Simulation summary

crystal & symmetry & theory & result \\
\hline
CuInSSe & R3m & PET-OMAD-S (machine-learned potential) & Voigt–Reuss–Hill shear modulus 18.20 GPa; isotropic Young's modulus in the Voigt–Reuss–Hill (VRH) scheme 49.45 GPa; C$_{11}$ 100.0 GPa; C$_{12}$ 47.81 GPa; C$_{13}$ 32.15 GPa; C$_{33}$ 100.8 GPa \\
CsRbSr$_2$Cl$_6$ & Amm2 & DFT-PBE & Voigt–Reuss–Hill shear modulus 7.47 GPa; isotropic Young's modulus in the Voigt–Reuss–Hill (VRH) scheme 19.56 GPa; highest zone-center phonon frequency of the computed cell 213.7 cm^-1; energy relative to the composition-weighted average of CsSrCl$_3$ and RbSrCl$_3$ in their Cmcm forms 0.914 meV/atom; Poisson's ratio (Hill) 0.309; v$_L$ (polycrystal) 3.042 km/s \\
MgZnSi$_2$O$_6$ & R3 & rigid-ion Morse (force field) & Voigt–Reuss–Hill shear modulus 78.40 GPa; isotropic Young's modulus in the Voigt–Reuss–Hill (VRH) scheme 207.3 GPa; C$_{11}$ 369.4 GPa; C$_{12}$ 160.1 GPa; C$_{13}$ 82.21 GPa; C$_{33}$ 364.0 GPa \\
MoW$_2$O$_9$ & Cmmm & DFT-PBE & Voigt–Reuss–Hill shear modulus 110.6 GPa; isotropic Young's modulus in the Voigt–Reuss–Hill (VRH) scheme 273.0 GPa \\
Ga2AsSb & Pmc21 & DFT (r2SCAN) & Voigt–Reuss–Hill shear modulus 39.70 GPa; isotropic Young's modulus in the Voigt–Reuss–Hill (VRH) scheme 97.99 GPa; Poisson's ratio (Hill) 0.234; estimated Vickers hardness (empirical correlation) 5.994 GPa; v$_L$ (polycrystal) 4.587 km/s; S-wave velocity of the polycrystalline material 2.703 km/s \\
Cd$_8$S$_4$Te$_3$Se & P3m1 & Stillinger-Weber (force field) & Voigt–Reuss–Hill shear modulus 28.57 GPa; isotropic Young's modulus in the Voigt–Reuss–Hill (VRH) scheme 72.29 GPa; C$_{11}$ 88.42 GPa; C$_{12}$ 32.96 GPa; C$_{13}$ 30.17 GPa; C$_{33}$ 98.50 GPa \\
CsAlS$_2$ & Fd$\bar{3}$m & MACE-MPA-0 (machine-learned potential) & Voigt–Reuss–Hill shear modulus 10.05 GPa; isotropic Young's modulus in the Voigt–Reuss–Hill (VRH) scheme 27.73 GPa; C$_{11}$ 41.02 GPa; C$_{12}$ 37.06 GPa; C$_{44}$ 24.81 GPa; highest zone-center phonon frequency of the computed cell 474.4 cm^-1 \\
In$_4$Al$_2$N$_4$AsP & Cm & SevenNet-0+D3(BJ) (machine-learned potential) & Voigt–Reuss–Hill shear modulus 25.61 GPa; isotropic Young's modulus in the Voigt–Reuss–Hill (VRH) scheme 69.94 GPa; highest zone-center phonon frequency of the computed cell 547.5 cm^-1; energy relative to the composition-weighted average of In$_2$AlN$_2$P and In$_2$AlN$_2$As in their Cm forms 8.781 meV/atom; Poisson's ratio (Hill) 0.365; estimated Vickers hardness (empirical correlation) 3.868 GPa \\
KInGa$_2$ & Fm$\bar{3}$m & DFT-PBEsol & Voigt–Reuss–Hill shear modulus 10.58 GPa; isotropic Young's modulus in the Voigt–Reuss–Hill (VRH) scheme 28.67 GPa; C$_{11}$ 50.26 GPa; C$_{12}$ 24.27 GPa; C$_{44}$ 9.22 GPa; highest zone-center phonon frequency of the computed cell 182.6 cm^-1 \\
Nb$_2$WMo$_2$ & C2/m & PET-MAD-S 1.6 (machine-learned potential) & Voigt–Reuss–Hill shear modulus 72.93 GPa; isotropic Young's modulus in the Voigt–Reuss–Hill (VRH) scheme 190.4 GPa \\
Mg$_2$Zn$_2$SnSiO$_8$ & Imm2 & rigid-ion Morse (force field) & Voigt–Reuss–Hill shear modulus 52.42 GPa; isotropic Young's modulus in the Voigt–Reuss–Hill (VRH) scheme 140.9 GPa; highest zone-center phonon frequency of the computed cell 905.6 cm^-1; energy relative to the composition-weighted average of MgZnSnO$_4$ and MgZnSiO$_4$ in their Imma forms 28.93 meV/atom \\
Cd$_2$ZnHgSSe$_3$ & Pm & MACE-MPA-0 (machine-learned potential) & Voigt–Reuss–Hill shear modulus 15.26 GPa; isotropic Young's modulus in the Voigt–Reuss–Hill (VRH) scheme 41.10 GPa; highest zone-center phonon frequency of the computed cell 255.5 cm^-1; energy relative to the composition-weighted average of Cd$_2$Hg$_2$SSe$_3$ and Cd$_2$Zn$_2$SSe$_3$ in their Pm forms -0.241 meV/atom; Poisson's ratio (Hill) 0.347; v$_L$ (polycrystal) 3.377 km/s \\